[r²SCAN+U+rVV10] Mn3Mg8O11 [R-3m, rhombohedral]: ρ = 4.17 g/cm^3, decomposition energy ΔEd (compound minus competing phases) = 14 meV/atom
[r2SCAN] SnAuLi2 [F-43m, cubic]: ρ = 8.05 g/cm^3, decomposition energy ΔEd (compound minus competing phases) = -56 meV/atom, atomization energy per atom = 3.01 eV/atom, DOS at the Fermi level = 0.24 per eV per atom
[r2SCAN] Ir2Zr2Ca [I4/mmm, tetragonal]: cell volume per atom = 22.4 Å³/atom
[r²SCAN+rVV10] Y3SiN2 [P63/mmc, hexagonal]: magnetic moment = 0.00 μB/atom
[r²SCAN+rVV10] BaMg2P2 [P-3m1]: ρ = 3.31 g/cm^3, decomposition energy ΔEd (compound minus competing phases) = -120 meV/atom, atomization energy per atom = 3.72 eV/atom
[RPBE] L10 GaMn(101) surface [P4/mmm, tetragonal]: RPBE ΔE_ads(*N) = 0.14 eV
[r²SCAN+U] Mn4CuLi23Cl32 [C2/m, monoclinic]: formation energy per atom = -1.92 eV/atom
[r²SCAN, against HSE06's band edges] Hf3O3N2 [Cmcm, orthorhombic], point defect Ga_Hf: donor level below the CBM = 3.54 eV, acceptor ionization energy = 1.04 eV, deepest defect level measured from the nearest band edge = 1.04 eV
[r2SCAN] Sc4Sr3O9 [R3, rhombohedral]: ρ = 4.45 g/cm^3, decomposition energy ΔEd (compound minus competing phases) = 39 meV/atom, atomization energy per atom = 6.47 eV/atom
[r2SCAN] ZnHf2N(011) surface [Cmcm, orthorhombic]: surface energy = 2.03 J/m^2
[RPBE] Pd7Fe(114) surface [I4/mmm, tetragonal]: RPBE ΔE_ads(*C) = 2.60 eV
[r²SCAN+rVV10] ordered BiTe0.5Se2.5(010) surface [Cmcm, orthorhombic]: vacuum work function = 5.52 eV